{"compound": "Ca2Ga1.786Al0.214O5", "space_group": "No. 46", "system": "configurationally random alloy", "method": "HSE06", "calculated band gap with SOC [eV]": 4.19, "calculated band gap bowing parameter [eV]": -0.33}
{"compound": "Y1.792In0.208O3", "space_group": "No. 206", "system": "configurationally random alloy", "method": "HSE06", "calculated band gap with SOC [eV]": 4.98, "calculated direct gap E_g^dir [eV]": 5.12, "calculated band gap bowing parameter [eV]": 4.20}
{"compound": "W0.619Mo0.381S2", "space_group": "No. 194", "system": "configurationally random alloy", "method": "HSE06", "calculated band gap with SOC [eV]": 1.51, "calculated min. direct E_g (sampled k-points) [eV]": 2.25, "calculated band gap bowing parameter [eV]": 0.03}
{"compound": "Sb1.25In0.75S3", "space_group": "No. 62", "system": "configurationally random alloy", "method": "HSE06", "remark": "The cell didn't keep the structure that is given, since its atoms moved up to 1.2 Å from their sites, so its values are those of a distorted form", "calculated band gap with SOC [eV]": 1.71}